First-principles data

Within r²SCAN, SrLa8Zr7N16 (space group P1) is found to have a modulus of elasticity in tension of 267 GPa. AgCdBeAlS4 (space group Pc) was studied in r2SCAN+rVV10, where its modulus of elasticity in tension equals 73 GPa. Within r2SCAN+U, Mg5Zn2NiO8 (space group P4/mmm) is found to have a modulus of elasticity in tension of 284 GPa. Within r²SCAN, NbSiSb (space group P4/nmm) is found to have a modulus of elasticity in tension of 257 GPa. Within r2SCAN+U+rVV10, V2OF8 (space group Cc) is found to have a modulus of elasticity in tension of 40 GPa. Within r²SCAN, Ca9CdO10 (space group C2/m) is found to have a modulus of elasticity in tension of 191 GPa. Ba2Ge3Si (space group Pnma) was studied in r2SCAN+rVV10, where its modulus of elasticity in tension equals 52 GPa. Within r²SCAN, Al2Si2B2O5N2(PO4)(OH) (space group P1) is found to have a modulus of elasticity in tension of 70 GPa. Within r²SCAN, CsTi2W5Si14N28 (space group Pm) is found to have a modulus of elasticity in tension of 114 GPa. Within r2SCAN+rVV10, CuHgZnAlTe4 (space group I-4) is found to have a modulus of elasticity in tension of 59 GPa. Within r2SCAN+U, ilmenite-type CuVO3 (space group R-3) is found to have a modulus of elasticity in tension of 103 GPa. Within r²SCAN, Ga33O47 (space group Pm) is found to have a modulus of elasticity in tension of 186 GPa. Ga2HfSe2S2 (space group P-3m1) was studied in r²SCAN, where its modulus of elasticity in tension equals 41 GPa. Ba7Sr6Hg(O2)14 (space group P-1) was studied in r²SCAN, where its modulus of elasticity in tension equals 90 GPa. K18Ni10Sn11O40 (space group P1) was studied in r2SCAN+U, where its modulus of elasticity in tension equals 137 GPa. Ca15Ge9O32 (space group P1) was studied in r²SCAN, where its modulus of elasticity in tension equals 115 GPa.